First-principles data

## H_i in low-density a-InGaZnO4 (ρ = 5.53 g/cm³), model 1 (168 atoms/cell)
HISS results
remark: a learned potential made the glass; the activation energy is too high, to judge by measurements; the highest saddle's energy is only estimated
percolation threshold energy for long-range hopping above the most stable site, charge state +1: 1.25 eV

## H_i in a-In-Zn-O (In:Zn = 2:1), model 1 (168 atoms/cell)
HSE06 (relaxed in HSE06) results
remark: a learned potential made the glass; the activation energy is too high, to judge by measurements; the highest saddle's energy is only estimated
percolation threshold energy for long-range hopping above the most stable site, charge state +1: 1.29 eV